Calculated properties

(NH2 + H)/AlN(10-10) (one Al-NH2 bond per top Al, one N-H bond per top N), surface N atom (bonded to 2 H and Al, and to Si of the adsorbate; donating an H bond to N; 0.2 Å above the adsorbate-free surface's top heavy atom; one of 2 alike) beside intact adsorbed SiH2Cl2, θ = 1.08 nm⁻² | r²SCAN ΔSCF on r²SCAN+rVV10 geometries (remark: its lab check passed, but had no case like this; partly dissociated, with a bond stretched by over 18%) | N 1s BE (vs. E_vac of the adsorbate-free surface, one-point calibration to experiment) 403.02 eV | E_B(N 1s) − E_B(substrate N 1s) 2.15 eV | ΔBE_initial(N 1s) vs. substrate peak 1.13 eV | screening component of the substrate-referenced nitrogen 1s binding-energy shift 1.02 eV
single Hf adatom at an A step (with a square microfacet) of Ir(111) | transition-state theory on PBEsol with r²SCAN+rVV10's prefactor (remark: the same calculation in r2SCAN+rVV10 missed its lab check on barriers) | jump rate per path parallel to the step at its foot, 25 °C 11 s⁻¹ | jump rate per path parallel to the step at its foot, 100 °C 2100 s⁻¹ | jump rate per path parallel to the step at its foot, 250 °C 830000 s⁻¹ | jump rate per path parallel to the step at its foot, 400 °C 2.3e+07 s⁻¹
a Si dangling bond (backed by three Si) near the interface of SiO2 on Si(001) (model 3), 0.8 Å into the Si from interface 2, total charge 0, reaction: Si• + H2O → Si-OH + H | HSE06 + transition-state theory with a kT/h prefactor (remark: one path at one site in one model; the bonds that change differ from those named; the released atom ends up bonded, not free; the reactants have a lower arrangement; not checked against measurements) | log10 of the ZPE-corrected forward rate constant in s⁻¹ at 125 °C 3.2 | log10 of the ZPE-corrected forward rate constant in s⁻¹ at 400 °C 7.4
splitting of surface-bound SiCl4 into adsorbed SiCl3 and one chlorine adatom on the silicon-terminated (112) face of tetragonal WSi2 precovered with 6.4 bromine atoms per square nanometer, simulation cell of 1.24 nm² in the surface plane | rev-vdW-DF2 (remark: this method missed its lab check on clean surfaces' barriers; the layer has a lower arrangement that the search missed; the surface itself rearranges; counts from the reactant's rearranged layer; the top may be too high, as its layer is in a higher form than the reactant's) | transition-state level on the energy profile, with the gas-phase reactant as zero 1.53 eV
amorphous In-Ga-Zn-O (In:Ga:Zn = 1:1:2), O atom (bonded to 1 Ga and 2 Zn; 2.95 Å from the defect) at an O vacancy with one H 3.1 Å away (charge -1; as H on metal; the missing O was bonded to 2 Ga and 1 Zn; the metals nearest to the vacant site are In at 1.8 Å, Zn at 2.1 Å, Ga at 2.7 Å, In at 3.0 Å and Ga at 3.1 Å) | DFT (r2SCAN) (remark: such values missed their lab check; a learned potential made the glass; it may ionize in a larger cell; metals trap two of the electrons, and in HSE06 such forms are almost never as stable as charge +1) | C_Q (e²qQ/h) of ¹⁷O 5.89 MHz | η_Q 0.64
reaction Ru(chd)(CO)* → Ru(CO)* + chd* on Al/Ru-terminated RuAl(110), chd: 1,3-cyclohexadiene | rev-vdW-DF2 (remark: this method missed its lab check; the saddle has no imaginary mode on a rigid slab; close to its periodic image, so may depend on the cell's size; DFT didn't follow the whole path) | E_a from the adsorbed reactant 1.11 eV
GaSb (F-43m), Si on Sb's site at the Ga core of the 90° Shockley partial, Burgers vector 1/6⟨112⟩, line along ⟨110⟩, glide plane (111), core structure: glide set, with the double-period reconstruction, one defect per 17.3 Å of line | HSE06 on r²SCAN geometries (remark: not checked against measurements; includes the potential of a charged line, which depends on the cell; an electronic state is unsure) | (+1/-1) transition level above the bulk valence band maximum for the defect at the dislocation core 0.33 eV
wurtzite GaN (P63mc), Mn on Ga's site next to interstitial Be, charge +1, spin 5/2, about Cs symmetry, nucleus: Ga with 4 N at 1.91 to 1.96 Å, 3.18 Å from the atom with the most spin, mean of 2 alike | r²SCAN on HSE06 geometries | e²qQ/h for ⁶⁹Ga 9.49 MHz | Voronoi atomic spin population ρ 0.010 electrons
SiBr4 on clean monoclinic ZrO2(-111), undissociated, 0.75 molecules/nm² | r²SCAN+rVV10 (remark: at best metastable, as a reacted form is lower in r2SCAN+rVV10) | net charge of the adsorbed species by Bader partitioning 0.04 e | adsorption-induced change in vacuum level, ΔE_vac -0.39 eV
non-crystalline In-Ga oxide of metal composition In:Ga = 1:1, O atom (bonded to 2 In and 1 Ga; 2.84 Å from the defect) at an O vacancy (charge +2; the missing O was bonded to 2 In and 1 Ga; nearest metals In at 1.9 Å, In at 2.3 Å, Ga at 2.6 Å, Ga at 3.1 Å and In at 3.2 Å) | DFT (r2SCAN) (remark: not checked against measurements; a learned potential made the glass; without the cell's charged background, about 0.2 eV higher per unit of positive charge; with the core hole its sign may differ) | initial-state O 1s core-level shift (CLS) from the mean O binding energy in the defect-free film -0.06 eV | O 1s BE shift (initial state only, same atom, defective minus pristine) 0.26 eV
rhodium interstitial in amorphous MgSiO3, q = +2 e, Fermi level in mid-gap, arithmetic mean over the global-minimum sites of the cells | DFT (r2SCAN) (remark: not checked against measurements; a learned potential made the glass; the glass settled further in some cells) | incorporation energy with respect to bulk Rh 3.80 eV | solution energy relative to a free rhodium atom -1.60 eV
N2H4 on ethylbenzene-modified Mo(321) (1.2 ethylbenzene molecules nm⁻²), 1.67 nm² cell, PhEt: ethylbenzene | r²SCAN+rVV10//rev-vdW-DF2 (remark: the same calculation in rev-vdW-DF2 missed its lab check on clean surfaces) | ΔE_ads (negative for stable adsorption) -1.83 eV
amorphous phase of Al2SiO5, reaction Al-O + NH3 → Al-NH2 + H-O of one molecule with one Al-O bond, one bond selected for low TS and product energies, r = 1.72 Å, CN(attacked Al) = 4 O, CN(leaving O) = 2 Al, angle at the leaving atom 169° | r²SCAN+rVV10 (remark: a learned potential made the glass; other bonds change too) | zero-point correction ΔE_ZPE for the intact molecule adjacent to the bond before reaction (vs. isolated molecule and pristine glass) 0.15 eV
monoclinic (P21/c) Hf0.5Zr0.5O2 with Y on 6.25% of cation sites and H on 3.12% of anion sites, fully relaxed Hf15Zr15Y2O62H2 supercell, one special quasi-random structure | r²SCAN+rVV10 | average Bader charge per Y atom 2.22 e | average Bader charge per Hf atom 2.72 e | average Bader charge per Zr atom 2.68 e | average Bader charge per O atom -1.35 e | average Bader charge per H atom -0.64 e
cubic boron arsenide (F-43m), C–As complex (C_As–As_B), charge -1, C3v symmetry, local vibrational mode: the 2nd highest of 4, mostly of atoms other than the defect's C, 2-fold degenerate, in a phonon gap | DFT (r2SCAN) (remark: the cell may be too small; may depend on the cell's size and k-points) | maximum kinetic energy distribution (KED) fraction among the 3 boron atoms 1.64 Å from the defect's carbon 0.20 | kinetic energy fraction of the mode localized on the 2nd largest contributor of the 3 B neighbors at 1.64 Å from the defect C 0.18 | squared amplitude of the normalised mass-weighted eigenvector on a B atom 1.64 Å from the defect C, 3rd largest of 3 such values 0.14 | largest single-atom fractional contribution to the kinetic energy of the mode among 4 nearby boron atoms 0.06 | mode kinetic energy fraction on the 2nd-largest contributor of 4 nearby B atoms 0.06 | fraction of the mode's kinetic energy on a nearby B atom (3rd largest contribution among 4 such atoms) 0.05
amorphous In-Ga-Zn-O (In:Ga:Zn = 5:1:6), Zn atom (bonded to 5 O at 1.99 to 2.27 Å) (the higher in coupling of 2 such), defect-free, melt-quenched sample 6 | r²SCAN with semicore states (remark: such values missed their lab check; a learned potential made the glass) | zinc-67 quadrupolar coupling C_Q 14.6 MHz
clean bixbyite In2O3(111) surface, C atom (bonded to H and 2 O, and to O of the surface) of intact adsorbed HCOOH, θ = 0.56 nm⁻² | r²SCAN+rVV10 (remark: at best metastable, as a reacted form is lower; a bond of the surface opens) | C–H bond length 1.10 Å | minimum C–O bond length 1.41 Å | longest C-O bond distance 1.43 Å | adsorbate–surface C–O bond length 1.36 Å | height above the topmost non-hydrogen atom of the adsorbate-free surface 1.3 Å
gaseous WCp2H, name: bis(cyclopentadienyl)hydridotungsten | G0W0@ωB97X-D3(BJ)//ωB97X-D3(BJ) (remark: not checked against measurements) | ionisation energy of occupied level 7, counted from the highest, degenerate levels grouped 9.7 eV | ionisation energy of occupied level 8, counted from the highest, degenerate levels grouped 9.9 eV | ionisation energy of occupied level 9, counted from the highest, degenerate levels grouped 12.4 eV | ionisation energy of occupied level 10, counted from the highest, degenerate levels grouped 13.1 eV | ionisation energy of occupied level 11, counted from the highest, degenerate levels grouped 13.9 eV | ionisation energy of occupied level 12, counted from the highest, degenerate levels grouped 14.0 eV
substitutional carbon (C_O) with additional hydrogen near the a-HfO2/a-In3GaZn2O8 heterointerface, within non-crystalline In3GaZn2O8, 6.4 Å from interface no. 2 | DFT (r2SCAN) (remark: one site in one model; includes a wider rearrangement of the stack; the passivant doesn't stay bonded at the defect; not checked against measurements) | dissociation energy for release of a free H atom, defect charge q = +6 in both initial and final states 1.87 eV | dissociation energy for release of a free H atom, defect charge q = +5 in both initial and final states 4.53 eV | H binding energy with E_F at the valence band edge of a-In3GaZn2O8 (free-atom reference, positive = bound) 4.67 eV | binding energy with respect to atomic H (positive = exothermic binding) at E_F = E_V + E_g/2 of amorphous In3GaZn2O8 4.08 eV | E_b(H) at E_F = E_C of a-In3GaZn2O8 (vs. free H atom, E_b > 0 means bound) 3.49 eV
2H-WSe2 (P63/mmc), Cl on Se's site next to Mo on W's site, 2H polytype, at the measured lattice, charge +1 | DFT (r2SCAN) (remark: such values missed their lab check, which had only other elements) | initial-state ΔE_B(Se 3d) w.r.t. perfect crystal (avg. of 2 atoms at r = 4.2 Å from defect center, higher-valued of 2 site types at this r) 0.44 eV | initial-state W 4f BE shift vs. pristine bulk (one atom, 4.2 Å from defect center) 0.36 eV | Se 3d core-electron binding energy shift ΔCEBE referenced to defect-free bulk (initial-state model, mean of 2 atoms at a distance of 4.8 Å from the defect centre) 0.43 eV
a 3-atom Rh cluster on bare Ge(100), with buckled dimers (p(2×2)), lowest form found, including any reaction with the surface | DFT (PBEsol) (remark: the same calculation in r2SCAN+rVV10 missed its lab check; an atom lies within the surface; the lowest form lies wholly beneath the top layer; it reacts with the surface, and a lower structure may well be missing) | −E_form per atom of the adsorbed cluster, relative to isolated adatoms (positive = stable) -0.46 eV | formation energy per atom relative to the bulk metal -0.16 eV
zinc-blende cadmium sulfide (F-43m), Pb atom occupying a Cd lattice site (Pb_Cd) | r²SCAN with HSE06 band edges (remark: a further charge may be stable) | highest thermodynamically stable charge state 2 e | lowest stable charge state q 0.00 e
HfSiO4 (I41/amd), B on Si's site next to a vacancy of O, charge +1, atom: B with 3 O at 1.38 to 1.39 Å, part of the defect | DFT (r2SCAN) | ground-state q_Bader(B) 2.35 e
bare C54-phase TiSi2(001), W atom (in Cl4W; bonded to 4 Cl, and to 2 Si and 2 Ti of the surface) of reacted WCl5 (split into Cl4W (on Si and Ti) and Cl (on Ti)), θ = 0.64 nm⁻² | RPBE ΔSCF on r²SCAN+rVV10 geometries (remark: not checked against measurements; the thin slab distorts; the surface is metastable, as it has a lower form; other products may be lower; about the mean of a spin-split line; less sure for a transition metal in a compound) | W 4f7/2 BE shift from W with 6 bonded F neighbors in WF6 vapor (WF of the adsorbate-free surface added) -9.88 eV